First-principles data

We ran DFT-r2SCAN on Nb₃Co₅Ni₃ (Cm) (remark: doubtful: it includes the strain energy of another functional's geometry) and found that its energy of mixing from Nb3Co8 and Nb3Ni8 in the C2/m structure is 43.55 meV/atom.
We ran DFT (LDA) on Nb₃Co₃Ni₅ (Cm) (remark: doubtful: it includes the strain energy of another functional's geometry) and found that its energy of mixing from Nb3Co8 and Nb3Ni8 in the C2/m structure is 6.605 meV/atom.